We ran rMS-RPBEl on tungsten incorporated on the vanadium sublattice (W$_{V}$) in HfV$_{6}$Ge$_{6}$ [No. 191] (1/18 substitution) (remark: doubtful: it includes the strain energy of another functional's geometry) and found that its energy of substitution is 0.95 eV. We ran r2SCAN meta-GGA on the (100) surface of RuRh2Pt [I4/mmm] (5.7 Å film) and found that its electronic density of states near the Fermi level (within about 0.2 eV) is 1.327 states/eV per atom. When copper incorporated on the iron sublattice (Cu$_{Fe}$) in L21 FeCo$_{2}$Ga (1/8 substitution) is calculated with DFT (PBEsol), the energy of substitution is 0.86 eV. When Mn$_{6}$Rh$_{5}$Pd [No. 65] is calculated with DFT (PBEsol), the enthalpy of formation is -0.07 eV atom⁻¹. We ran r2SCAN meta-GGA on Pd$_{2}$NiSn [No. 123] (remark: doubtful: the average over energy may be far from the value at the Fermi level itself, and can even change the other way) and found that its electronic density of states near the Fermi level (within about 0.4 eV) is 0.599 states/eV per atom. When PdNi$_{2}$Au$_{3}$Sn$_{6}$ [No. 164] is calculated with DFT (PBEsol), the atomic volume is 19.8 Å³/atom. When the PtPdZn$_{4}$(100) surface [No. 12] (12.2 Å thick film) is calculated with r2SCAN meta-GGA (remark: doubtful), the work function is 3.93 eV. We ran DFT (PBEsol) on CuMnGaS3 [P1] and found that its lattice constant a is 3.767 angstrom, its b-axis length is 5.360 angstrom, its c-axis lattice parameter is 6.529 angstrom, its D$_{calc}$ is 4.136 g/cc, its average nearest-neighbor distance is 2.276 angstrom and its mean separation ⟨d⟩ between sulfur and its 4 closest neighbors is 2.313 angstrom.